Calculated properties

When an O vacancy with one extra Cl atom near the interface between (001)-oriented bixbyite In2O3 and an amorphous Al2O3 overlayer (0.0 Å deep in bixbyite-phase In2O3, relative to interface 1) is calculated with r2SCAN (remark: one site in one model; shallow levels aren't counted; includes a wider rearrangement of the stack), the energetically favoured charge state throughout the energy gap of In2O3 in the bixbyite structure is 1 e.